DFT results

crystal, symmetry, theory, average electron effective mass [m₀]
Ac2CoFeO6, C2/m, r2SCAN+U, 1.13
zirconium trisulphide, P21/m, HSE06 with spin-orbit coupling where it matters, 0.74
ScLuN2, P4/mmm, r2SCAN, 0.21
LiSbTeO6, R3, r2SCAN, 0.53
CuAgI2, P-4m2, r2SCAN+D4, 0.20
Ti2NaN3, Cmcm, r2SCAN, 0.20
BiOAt, R-3m, r2SCAN+rVV10, 0.32
PaNS, P4/nmm, r2SCAN+D4, 0.87